Task: estimate the r²SCAN result for YPTe (space group #62).
Answer: theoretical energy gap 0.16 eV

Task: estimate the r²SCAN result for CuCo4InSe8 (space group #216).
Answer: average volume per atom 19.0 Å3/atom

Q: What does r²SCAN give for ScPt5Al (space group #123)?
A: The average net Bader charge per Sc atom is 1.72 e, the average net Bader charge per Pt atom is -0.79 e and the average net Bader charge per Al atom is 2.23 e.

Q: What does r2SCAN+rVV10 give for Ba3SnTe4 (space group #123)?
A: The average volume per atom is 40.6 Å3/atom.